- bare Si0.5Ge0.5(100), with buckled dimers (p(2×2)), one impact of a neutral 35 eV Ar atom, incident along the normal, aimed at a point 0.1 Å from the middle of the widest gap between the top atoms, on a line that passes 0.51 Å from Ge 2.9 Å below the top and 1.52 Å from Ge 4.3 Å below the top, slab at 0 K: RPBE on r2SCAN geometries (remark: not checked against measurements; not converged with the k-mesh; one trajectory, not a mean) permanent energy change of the relaxed substrate and any sputtered or scattered species at rest, referenced to the unbombarded substrate and free projectile 3.51 eV